Simulation summary

Crystal; Case; Theory; Remark; Result
a-SiO2 slab with 4.1 surface OH per nm²; "HfCl4 adsorbed on a full inhibitor layer of 1,2,4-triazole (bound by triazole + OH* → C2H2N3* + H2O; 3.4 per nm²), 1.45 nm² cell"; transition-state theory on rev-vdW-DF2//r2SCAN+rVV10; "not checked against measurements; one patch of a glass that a learned potential made; the slab has a lower form; with estimated vibrations"; "activation energy for molecular desorption from the Arrhenius equation at 250 °C 1.35 eV; 150 °C rate constant for desorption as the intact molecule, as log10(k/s⁻¹) 1.9; 250 °C rate constant for desorption as the intact molecule, as log10(k/s⁻¹) 5.0; 350 °C rate constant for desorption as the intact molecule, as log10(k/s⁻¹) 7.1"
β-Si3N4(0001) with 6.0 OH and 6.0 NH per nm²; tetraisopropoxohafnium adsorbed, 1.50 nm² cell; transition-state theory on optB88-vdW//r2SCAN+rVV10; "not checked against measurements; the slab has a lower form"; "activation energy for molecular desorption from the Arrhenius equation at 250 °C 1.78 eV; 150 °C rate constant for desorption as the intact molecule, as log10(k/s⁻¹) 0.4; 250 °C rate constant for desorption as the intact molecule, as log10(k/s⁻¹) 4.5; 350 °C rate constant for desorption as the intact molecule, as log10(k/s⁻¹) 7.2; 450 °C rate constant for desorption as the intact molecule, as log10(k/s⁻¹) 9.2"
bare W(110); "tetrakis(dimethylamido)hafnium adsorbed on a full inhibitor layer of iodoethane (bound by EtI → C2H4* + I* + ½ H2; 2.7 per nm²), less one molecule per cell,, 1.48 nm² cell"; transition-state theory on optB88-vdW//r2SCAN+rVV10; "not checked against measurements; the reference layer relaxed to a lower form; with estimated vibrations"; "activation energy for molecular desorption from the Arrhenius equation at 250 °C 1.00 eV; 150 °C rate constant for desorption as the intact molecule, as log10(k/s⁻¹) 7.1; 250 °C rate constant for desorption as the intact molecule, as log10(k/s⁻¹) 9.4; 350 °C rate constant for desorption as the intact molecule, as log10(k/s⁻¹) 11.0"
a-Al2O3 slab with 7.2 surface OH per nm²; "trimethylgallium adsorbed on a full inhibitor layer of (dimethylamino)trimethylsilane (bound by SiMe3(NMe2) + H* → SiC3H9* + C2H7N; 2.7 per nm²), less one molecule per cell,, 1.11 nm² cell"; transition-state theory on HSE06-D3(BJ)//r2SCAN+rVV10; "not checked against measurements; one patch of a glass that a learned potential made; the slab has a lower form; with estimated vibrations"; "activation energy for molecular desorption from the Arrhenius equation at 250 °C 1.28 eV; 150 °C rate constant for desorption as the intact molecule, as log10(k/s⁻¹) 4.5; 250 °C rate constant for desorption as the intact molecule, as log10(k/s⁻¹) 7.4; 350 °C rate constant for desorption as the intact molecule, as log10(k/s⁻¹) 9.4"
amorphous HfO2 with 6.7 OH per nm²; tetrakis(dimethylamido)hafnium adsorbed, 1.19 nm² cell; transition-state theory on HSE06-D3(BJ)//r2SCAN+rVV10; "not checked against measurements; includes a rearrangement of the surface; one patch of a glass that a learned potential made"; "activation energy for molecular desorption from the Arrhenius equation at 250 °C 2.00 eV; 150 °C rate constant for desorption as the intact molecule, as log10(k/s⁻¹) -0.3; 250 °C rate constant for desorption as the intact molecule, as log10(k/s⁻¹) 4.3; 350 °C rate constant for desorption as the intact molecule, as log10(k/s⁻¹) 7.4; 450 °C rate constant for desorption as the intact molecule, as log10(k/s⁻¹) 9.6"
clean (0001) facet of Ru; "dichlorobis(cyclopentadienyl)hafnium adsorbed on a full inhibitor layer of aniline (bound by aniline → C6H6N* + ½ H2; 1.9 per nm²), 1.57 nm² cell"; transition-state theory on optB88-vdW//r2SCAN+rVV10; "not checked against measurements; with estimated vibrations"; "activation energy for molecular desorption from the Arrhenius equation at 250 °C 1.14 eV; 150 °C rate constant for desorption as the intact molecule, as log10(k/s⁻¹) 5.0; 250 °C rate constant for desorption as the intact molecule, as log10(k/s⁻¹) 7.6; 350 °C rate constant for desorption as the intact molecule, as log10(k/s⁻¹) 9.4"
bare Cu(111); "RuO4 adsorbed on a full inhibitor layer of methanethiol (bound by MeSH → CH3S* + ½ H2; 6.1 per nm²), 1.48 nm² cell"; transition-state theory on r2SCAN+rVV10; "not checked against measurements; the adsorbed precursor is ionized, so this holds only at about one per cell; with estimated vibrations"; "activation energy for molecular desorption from the Arrhenius equation at 250 °C 0.84 eV; log10 of the frequency factor for molecular desorption in s⁻¹ at 250 °C 15.4; 150 °C rate constant for desorption as the intact molecule, as log10(k/s⁻¹) 5.4; 250 °C rate constant for desorption as the intact molecule, as log10(k/s⁻¹) 7.3; 350 °C rate constant for desorption as the intact molecule, as log10(k/s⁻¹) 8.6"
clean (110) facet of Mo; "MoO2Cl2 adsorbed on a full inhibitor layer of CF3COOH (bound by CF3COOH → C2OF3* + O* + ½ H2; 3.9 per nm²), 1.54 nm² cell"; transition-state theory on r2SCAN+rVV10; "not checked against measurements; with estimated vibrations"; "activation energy for molecular desorption from the Arrhenius equation at 400 °C 1.82 eV; log10 of the frequency factor for molecular desorption in s⁻¹ at 400 °C 18.2; 250 °C rate constant for desorption as the intact molecule, as log10(k/s⁻¹) 0.6; 400 °C rate constant for desorption as the intact molecule, as log10(k/s⁻¹) 4.5; 550 °C rate constant for desorption as the intact molecule, as log10(k/s⁻¹) 7.0"
bare TiN(100) surface; "tricarbonyl(2,3-dimethylbutadiene)ruthenium adsorbed on a full inhibitor layer of acetic acid (bound by AcOH → C2H3O2* + ½ H2; 5.6 per nm²), less one molecule per cell,, 1.78 nm² cell"; transition-state theory on r2SCAN+rVV10; "not checked against measurements; with estimated vibrations"; "activation energy for molecular desorption from the Arrhenius equation at 250 °C 1.19 eV; log10 of the frequency factor for molecular desorption in s⁻¹ at 250 °C 20.2; 150 °C rate constant for desorption as the intact molecule, as log10(k/s⁻¹) 6.1; 250 °C rate constant for desorption as the intact molecule, as log10(k/s⁻¹) 8.8; 350 °C rate constant for desorption as the intact molecule, as log10(k/s⁻¹) 10.6"